RPBE ΔSCF on r2SCAN+rVV10 geometries gives a surface Ta atom (bonded to 10 Ta, and to 2 O and C of the adsorbate; level with the adsorbate-free surface's top heavy atom) beside reacted acetic acid (split into C2H3O (on Ta) and OH (on Ta)) on adsorbate-free Ta(110) (θ = 0.81 nm⁻²) (remark: other products may be lower) a BE(Ta 4f7/2) relative to the Fermi edge with single-line experimental calibration of 22.33 eV and a Ta 4f7/2 binding energy shift relative to the substrate peak of 0.76 eV.
HSE06 ΔSCF on r2SCAN+rVV10 geometries predicts that an F atom (bonded to C; one of 5 alike) of intact adsorbed hexafluoroacetylacetone (enol) on HfO₂(-111) (monoclinic, clean surface) (θ = 0.76 nm⁻²) (remark: its lab check passed, but had no case like this; at best metastable, as a reacted form is lower) has a F 1s binding energy (referenced to the vacuum level of the adsorbate-free surface, calibrated to one measured line) of 693.44 eV.
HSE06 on r2SCAN geometries predicts that an O atom (bonded to 2 Ga and 1 Zn; 3.19 Å from the defect) at interstitial H (charge -1; as a hydroxyl; nearest metals Ga at 2.5 Å, Ga at 2.6 Å, Zn at 2.6 Å, In at 2.8 Å and Ga at 2.8 Å) in amorphous multicomponent oxide with In, Ga and Zn cations in a mole ratio of 1:2:1 (remark: such values missed their lab check; a learned potential made the glass; it may ionize in a larger cell; metals trap two of the electrons, and in HSE06 such forms are almost never as stable as charge +1) has a ¹⁷O NMR quadrupolar coupling parameter C_Q of 4.92 MHz.
r2SCAN+rVV10 predicts that one Ne atom in silicon (amorphous, hydrogenated, 10 at.% H, cell formula H₁₂Si₁₀₈) (one simulation cell's bottleneck, ring of 11 Si atoms, centered 1.47 Å from the closest atom of the pristine glass, closest contact Ne···H = 2.11 Å) (remark: a learned potential made the glass; the top is approximate, as no saddle converged) has a diffusion jump length λ of 6.1 Å, a largest shift in position of a glass atom from before to after the hop of 0.5 Å, a single-hop migration barrier from the shallower site (coarser settings) of 0.76 eV and an Em of that single hop from its lower-energy site (coarser settings) of 1.29 eV.
r2SCAN meta-GGA predicts that HfO₂ with the monoclinic P21/c structure, Sr acceptors on 6.25% of the cation sublattice, O-site vacancies (3.12%) providing charge compensation (zero stress, one Hf₃₀Sr₂O₆₂ special quasirandom structure (SQS)) (remark: not checked against measurements) has a smallest pseudocubic lattice constant of 5.151 Å, an intermediate axis length of the pseudocubic unit cell of 5.188 Å and a length of the longest pseudocubic cell edge of 5.339 Å.
r2SCAN with a full core hole predicts that an O atom (of a hydroxyl; neighbours Zn at 1.96 Å (which has 4 O), Zn at 2.14 Å (5 O), Ga at 2.30 Å (6 O); H at 0.983 Å; 0.98 Å from the defect) at interstitial H (charge +1; as a hydroxyl; nearest metals Ga at 2.5 Å, Zn at 2.5 Å, Zn at 2.7 Å, Ga at 2.8 Å and Ga at 3.0 Å) in a-InGaZnO₄ (spectral broadening 1 eV, measured ZnO peak used as the energy calibration standard) (remark: not checked against measurements; a learned potential made the glass; includes a lasting rearrangement of the glass) has an O K-edge peak absorption cross section (single peak) of 1.32 Mb.
HSE06 (relaxed in HSE06) gives the O-site F dopant in amorphous InGaZnO (In/Ga/Zn = 3/1/1) (averaged over sites) (remark: a learned potential made the glass; not checked against measurements; the sites that gave a value needn't be typical) a ΔE for filling V_O with ½F₂ (q = 0 → +1, EF = E_CBM, negative if favorable) of -4.62 eV and a ΔE for filling V_O with ½F₂ (q = +2 → +1, EF = E_CBM, negative if favorable) of -4.17 eV.
RPBE//r2SCAN+rVV10 predicts that the reaction AsH3(g) → AsH2* + H* (dissociative adsorption) at the two atoms of one dimer (bare Si and bare Si) on clean Si0.5Ge0.5(001)-2×1, strained to the lattice of Si (−2.0%) (2.36 nm² cell) (remark: r2SCAN+rVV10 missed its lab check on barriers; one random arrangement of the alloy) has an energy barrier measured from the adsorbed state of 0.69 eV, an ETS relative to separated reactants of 0.25 eV and a reverse activation energy of 1.98 eV.